First-principles data

BeCdHgTe3 [P3m1] by mTASK => mean electron effective mass 0.12 m_e
monoclinic SnTeS4 [P2/m], strained +4.5% in shear between [100] and [010] by GLLB-SC => mean electron effective mass 0.50 m_e